We ran r²SCAN on the screw-oriented perfect dislocation in InP in No. 216 (Burgers vector 1/2⟨110⟩, line along ⟨110⟩, core structure: glide set, reconstructed with a double period, dipole array with cores 20 Å apart) (remark: not checked against measurements) and found that its shortest In-P bond length at the dislocation core is 2.52 Å, its d_max(In–P) at the core is 2.69 Å, its length of the P-P bond in the dislocation core is 2.26 Å and its length of the In-In bond in the dislocation core is 2.95 Å.